[the study of a defect in DD-RSH-CAM (on r2SCAN's structures)] RbNaZnO₂ [#15], Hᵢ: defect acceptor level above the VBM (DD-RSH-CAM) = 4.56 eV, depth of the deepest CTL from the closest band edge (DD-RSH-CAM functional) = 0.86 eV, interstitial H donor level below the CBM (DD-RSH-CAM) = 0.86 eV